Within PET-OMAD-S (machine-learned potential), NiCo₃Zr₂ [R-3m] (-0.75% (10-10) biaxial strain) is found to have an energy relative to the unstrained structure of 1.494 meV atom⁻¹ and a mean in-plane stress (negative in compression) of -2.479 GPa.
Within PET-MAD-S 1.6 (machine-learned potential), RuLa₃Mg [Pm-3m] (-0.5% (001) biaxial strain) is found to have an energy relative to the unstrained structure of 0.200 meV atom⁻¹ and a mean in-plane stress (negative in compression) of -0.194 GPa.
Sn₄CdSe₅ [I4/m] (-1.5% (001) biaxial strain) was studied in DFT (PBEsol), where its energy relative to the unstrained structure equals 6.163 meV atom⁻¹ and its mean in-plane stress (negative in compression) equals -2.488 GPa.
TaNbPd4 [Cmmm] (+2% biaxial strain in the (001) plane) was studied in MACE-MPA-0 (machine-learned potential), where its energy relative to the unstrained structure equals 16.78 meV atom⁻¹ and its mean in-plane stress (negative in compression) equals 7.857 GPa.
ZnIn2GeO6 [R3] (-1.6% uniaxial strain along [0001]) was studied in r2SCAN meta-GGA, where its energy relative to the unstrained structure equals 1.807 meV atom⁻¹ and its uniaxial stress (tension positive) equals -2.944 GPa.
Within r2SCAN meta-GGA, Sn₄Ge₅Si₅ [R3m] (+1% (0001) biaxial strain) is found to have an energy relative to the unstrained structure of 2.184 meV atom⁻¹ and a mean in-plane stress (negative in compression) of 1.492 GPa.
Within SevenNet-l3i5 (machine-learned potential), LaFeO3 [Imma] (+1.6% biaxial strain in the (001) plane) is found to have an energy relative to the unstrained structure of 4.873 meV atom⁻¹ and a mean in-plane stress (negative in compression) of 3.830 GPa.
CoPt3Al12 [P4/mmm] (-1.5% biaxial strain in the (001) plane) was studied in MS1 (remark: doubtful), where its energy relative to the unstrained structure equals 5.975 meV atom⁻¹.
BiLiBa [P6₃/mmc] (+1.8% [0001]/[1-100] shear strain) was studied in MACE-MPA-0 (machine-learned potential), where its energy relative to the unstrained structure equals 0.728 meV atom⁻¹ and its shear stress τ equals 0.388 GPa.
AgLaSeSO₈ [P3m1] (under biaxial strain of +2.4% in the (0001) plane, other dimensions fixed) was studied in DFT (PBEsol), where its energy relative to the unstrained structure equals 6.690 meV atom⁻¹ and its mean in-plane stress (negative in compression) equals 2.912 GPa.
Within MACE-MPA-0 (machine-learned potential), GaNb₃N [Cmcm] (+1.6% (001) biaxial strain) is found to have an energy relative to the unstrained structure of 6.637 meV atom⁻¹ and a mean in-plane stress (negative in compression) of 4.389 GPa.
Within SevenNet-0 (machine-learned potential), Cu₃ScO₆ [Cmmm] (-1.5% strain along the [010] axis, no transverse cell relaxation) is found to have an energy relative to the unstrained structure of 2.035 meV atom⁻¹ and a uniaxial stress (tension positive) of -4.253 GPa.
YNbSe4 [C2/c] (+2.25% biaxial strain in the (100) plane) was studied in r2SCAN meta-GGA, where its energy relative to the unstrained structure equals 8.376 meV atom⁻¹ and its mean in-plane stress (negative in compression) equals 2.389 GPa.
Within DFT (PBEsol), Al₃Fe₅ [Im-3m] (+2% (001) biaxial strain) is found to have an energy relative to the unstrained structure of 8.342 meV atom⁻¹ and a mean in-plane stress (negative in compression) of 5.853 GPa.
tetragonal lanthanum orthovanadate [I4₁/amd] (uniaxial strain ∥ [100]: +1%) was studied in r2SCAN meta-GGA, where its energy relative to the unstrained structure equals 0.702 meV atom⁻¹ and its uniaxial stress (tension positive) equals 1.759 GPa.
Within r2SCAN meta-GGA, In5Ga2AlN8 [P3m1] (+2.25% shear strain between [1-100] and [11-20]) is found to have an energy relative to the unstrained structure of 1.531 meV atom⁻¹ and a shear stress τ of 1.562 GPa.
C₃H₃BrN₂O₃ [P2₁/m] (+0.5% (100) biaxial strain) was studied in r2SCAN+D3(BJ), where its energy relative to the unstrained structure equals 0.052 meV atom⁻¹ and its mean in-plane stress (negative in compression) equals 0.152 GPa.
Sc₅Sb₄S [Immm] (-2.4% strain along the [010] axis, no transverse cell relaxation) was studied in PET-MAD-S 1.6 (machine-learned potential), where its energy relative to the unstrained structure equals 7.465 meV atom⁻¹ and its uniaxial stress (tension positive) equals -4.332 GPa.
bcc tantalum metal (+3.38% [001]/[110] shear strain) was studied in PET-MAD-S 1.6 (machine-learned potential), where its energy relative to the unstrained structure equals 3.033 meV atom⁻¹ and its shear stress τ equals 1.648 GPa.
SrGa2 [P6/mmm] (+4.5% uniaxial strain along [1-100], other dimensions held) was studied in r2SCAN meta-GGA (remark: doubtful), where its energy relative to the unstrained structure equals 18.11 meV atom⁻¹.
Within DFT (PBEsol), IrSiP [Pmn2₁] (-0.75% (010) biaxial strain) is found to have an energy relative to the unstrained structure of 1.989 meV atom⁻¹ and a mean in-plane stress (negative in compression) of -2.806 GPa.
Zr2N2O [I4/mmm] (+2% biaxial strain in the (100) plane) was studied in PET-OMat-S (machine-learned potential), where its energy relative to the unstrained structure equals 7.138 meV atom⁻¹ and its mean in-plane stress (negative in compression) equals 3.252 GPa.
hexagonal WC [P-6m2] (+1.2% uniaxial strain along [1-100]) was studied in PET-MAD-S 1.6 (machine-learned potential), where its energy relative to the unstrained structure equals 2.377 meV atom⁻¹ and its uniaxial stress (tension positive) equals 6.093 GPa.
Within SevenNet-0 (machine-learned potential), Cu₅Co₉ [Amm2] (+3.6% (001) biaxial strain) is found to have an energy relative to the unstrained structure of 15.81 meV atom⁻¹ and a mean in-plane stress (negative in compression) of 5.977 GPa.
Within PET-OMat-S+D3(BJ) (machine-learned potential), elemental selenium [C222₁] (uniaxial strain ∥ [100]: -0.5%) (remark: doubtful: it relaxed to a cell whose proportions differ from the given one's by over 8%) is found to have an energy relative to the unstrained structure of 0.078 meV atom⁻¹ and a uniaxial stress (tension positive) of -0.252 GPa.
Within SevenNet-l3i5 (machine-learned potential), InZn₃Y₄ [R-3m] (-1% (11-20) biaxial strain) is found to have an energy relative to the unstrained structure of 1.423 meV atom⁻¹ and a mean in-plane stress (negative in compression) of -0.964 GPa.
Within DFT (PBEsol), ZnCaSiGeN₄ [I-4] (under biaxial strain of +2% in the (001) plane, other dimensions fixed) is found to have an energy relative to the unstrained structure of 9.785 meV atom⁻¹ and a mean in-plane stress (negative in compression) of 6.851 GPa.
Within r2SCAN meta-GGA, Ag₂ScO₄ [I4₁/a] (+2% (001) biaxial strain) is found to have an energy relative to the unstrained structure of 7.207 meV atom⁻¹ and a mean in-plane stress (negative in compression) of 5.146 GPa.
ordered SnS₀.₂Te₀.₈ [R3m] (+1% (11-20) biaxial strain) was studied in SevenNet-l3i5 (machine-learned potential), where its energy relative to the unstrained structure equals 1.532 meV atom⁻¹ and its mean in-plane stress (negative in compression) equals 0.632 GPa.
Within PET-OMAD-S (machine-learned potential), AlIn₅YN₇ [R3m] (+2% (0001) biaxial strain) is found to have an energy relative to the unstrained structure of 11.08 meV atom⁻¹ and a mean in-plane stress (negative in compression) of 7.005 GPa.
Al₅GaP₆ [P31m] (+1% strain along the [11-20] axis, no transverse cell relaxation) was studied in DFT (PBEsol), where its energy relative to the unstrained structure equals 0.922 meV atom⁻¹ and its uniaxial stress (tension positive) equals 1.510 GPa.
Within rev-vdW-DF2, ordered HfS₀.₅Se₁.₅ [P3m1] (-2% (0001) biaxial strain) is found to have an energy relative to the unstrained structure of 9.359 meV atom⁻¹ and a mean in-plane stress (negative in compression) of -3.057 GPa.